{"formula": "α-Ta2C", "sg": "P-3m1", "xc": "r2SCAN+SOC", "density of states within about 0.4 eV of the Fermi energy [states/eV per atom]": 0.216}
{"formula": "monoclinic ordered Bi2Te2.25S0.75", "sg": "Pm", "xc": "HSE06+D3(BJ)", "theoretical energy gap [eV]": 1.1}
{"formula": "TeSe2", "sg": "C2/m", "xc": "HSE06+D3(BJ)", "remark": "doubtful: it relaxed to a cell whose proportions differ from the given one's by over 8%", "volume [Å³/atom]": 26}
{"formula": "tetragonal Sn3AgSr", "sg": "I4mm", "xc": "PBEsol+U", "density of states within about 0.2 eV of the Fermi energy [states/eV per atom]": 0.301}
{"formula": "L12 Pt3Ti", "sg": "Pm-3m", "case": "-1% uniaxial strain parallel to [111]", "xc": "r2SCAN meta-GGA", "remark": "without LO-TO splitting", "highest Γ-point phonon frequency [cm-1]": 176}
{"formula": "hexagonal AgNb2C", "sg": "P63/mmc", "xc": "r2SCAN meta-GGA", "heat of formation [eV atom⁻¹]": -0.3}
{"formula": "orthorhombic Mg2Ba2SeS3", "sg": "Pmm2", "case": "+1% uniaxial strain parallel to [001]", "xc": "HSE06 hybrid DFT", "theoretical direct band gap [eV]": 3.056}
{"formula": "hexagonal Pt2B", "sg": "P63/mmc", "xc": "PET-OMat-S (machine-learned potential)", "lowest optical phonon frequency at Γ (imaginary shown as negative) [cm-1]": 21.39}